Compound  Space group  System  Functional  Remark  Defect formation enthalpy ΔH_f [eV]
CaTlSbCl₆  P312, No. 149  neutral Kr interstitial defect, 27-atom cell, from the pure elements  DFT (r2SCAN)  -  0.79
Zr₄AlC₃  P6₃/mmc, No. 194  neutral Zr interstitial, 48-atom cell, from the pure elements  DFT-PBEsol  doubtful  0.24
ZrRuSi  Cc, No. 9  neutral Si vacancy (next to 3 Ru and 6 Zr), 36-atom cell, from the pure elements  DFT-PBEsol  -  4.01
Ti₄CuAl  P4/mmm, No. 123  neutral Al antisite on the Cu site, 24-atom cell, from the pure elements  MACE-MPA-0 (machine-learned potential)  -  -0.35
Sr₂Pt₃InGe₄  P4̄m2, No. 115  neutral Pt antisite on the Ge site (site 2 of 3), 30-atom cell, from the pure elements  PET-OMAD-S (machine-learned potential)  -  0.89
Hf₃Zr₃NiSb₂  P31m, No. 157  neutral Zr antisite on the Hf site, 27-atom cell, from the pure elements  MACE-MPA-0 (machine-learned potential)  -  -0.06
LaRhGa  P6₃/mmc, No. 194  neutral La vacancy, 24-atom cell, from the pure elements  r²SCAN+D3(BJ)+SOC  -  4.09
Fe₂Al₃  I4/mmm, No. 139  neutral Fe vacancy, 25-atom cell, Fe-rich  TPSS  doubtful: it includes the strain energy of another functional's geometry  1.55